First-principles data

Compound & Symmetry & Method & Result \\
\hline
Fr2PtP2 & Cmcm, No. 63 & r²SCAN+rVV10 & energy above the hull (EAH) 0.0 meV per atom; calculated density 7.15 g/cc; energy of formation including the spin-orbit interaction -0.620 eV atom⁻¹ \\
V10Ge7 & P-31m & r2SCAN & magnetization M 0.10 μ_B/atom \\
Sr2CdPuO6 & P2_1/c, No. 14 & r2SCAN & V/N 14.8 Å³ per atom \\
Hf4GeAs & P4/mcc & r2SCAN & mean imaginary part of the interband dielectric function from 800 to 2500 nm 25 \\
C7H5ClO2Ru & P2_1/c, No. 14 & r²SCAN+rVV10 shifted to the HSE06 gap & lowest photon energy with direct absorption coefficient α_dir ≥ 1 μm⁻¹ 4.09 eV; computed offset of the absorption onset above the band gap 0.03 eV; lowest photon energy with direct absorption coefficient α_dir ≥ 10 μm⁻¹ 4.84 eV; optical absorption coefficient for vertical transitions at a wavelength of 589 nm 0.00 per μm; limiting efficiency of a 0.5-micrometre-thick solar cell based on the direct absorption spectrum 0.0 % \\
C8H5CuN2O2 & P2_1/c, No. 14 & r²SCAN+rVV10 & N–H nearest-neighbor distance 1.02 angstrom; C–H nearest-neighbor distance 1.08 angstrom; C–O nearest-neighbor distance 1.25 angstrom; C–N nearest-neighbor distance 1.33 angstrom; shortest C–C bond length 1.38 angstrom; Cu–N nearest-neighbor distance 1.89 angstrom \\
LaC6N9 & Cmcm & r2SCAN & electron effective mass 1.40 m_0 \\
VFe3Ni4 & I4/mmm & r2SCAN & vanadium 3d density of states at the Fermi energy per eV per vanadium atom 0.73; iron 3d density of states at the Fermi energy per eV per iron atom 0.47; nickel 3d density of states at the Fermi energy per eV per nickel atom 0.31 \\
WCl4 & P-1, No. 2 & r²SCAN+U+rVV10 & electron effective mass me* along the c direction 1.4 m_0 \\
Sc3PS2 & P-3m1, No. 164 & r2SCAN & formation energy per atom -2.01 eV atom⁻¹ \\
Sc3TiRu4 & R-3m, No. 166 & r2SCAN & unscreened free-carrier plasma energy ħω_p 6.38 eV; lowest plasmon frequency 11.21 eV; absorptance averaged over the solar spectrum in the opaque limit 42 %; daylight transmittance of a 10 nm film 23 %; hyperbolic spectral bandwidth Δ(ħω) 0.00 eV; mean imaginary part of the interband dielectric function from 800 to 2500 nm 11 \\
Pd4Pt5 & Immm & HSE06 & computed band gap 0.00 eV \\
Ba2PdPt3Ga4 & P-4m2, No. 115 & r2SCAN & V/N 21.0 Å³ per atom \\
Mg2(PO4)Cl & Pna2_1, No. 33 & r2SCAN & average Bader charge of Mg 1.78 e; average Bader charge of P 3.88 e; average Bader charge of O -1.64 e; average Bader charge of Cl -0.87 e \\
YNi4Ge2 & P4_2/mnm, No. 136 & r2SCAN & mean atoms-in-molecules (AIM) basin volume for Y 14.2 Å^3; mean atoms-in-molecules (AIM) basin volume for Ni 12.7 Å^3; mean atoms-in-molecules (AIM) basin volume for Ge 16.2 Å^3 \\
YRhGa5 & P4/mmm, No. 123 & r2SCAN & unscreened free-carrier plasma energy ħω_p 5.23 eV; lowest bare plasma energy over all polarisations 4.48 eV; lowest plasmon frequency 14.40 eV; absorptance averaged over the solar spectrum in the opaque limit 39 %; daylight transmittance of a 10 nm film 19 %; hyperbolic spectral bandwidth Δ(ħω) 0.00 eV \\